First-principles data

| crystal | symmetry | system | functional | result |
|---|---|---|---|---|
| Mo2W | Fmmm, orthorhombic | +3% uniaxial strain along [001] | DFT-PBEsol | density of states within about 0.2 eV of the Fermi level 0.580 states/eV per atom; mean Fermi velocity 7.257 10⁵ m/s; energy relative to the unstrained cell 13.03 meV/atom; uniaxial stress, positive in tension 9.522 GPa |
| NbAlPbLaO6 | F-43m, cubic | - | RPBE | density of states within about 0.2 eV of the Fermi level 0.532 states/eV per atom |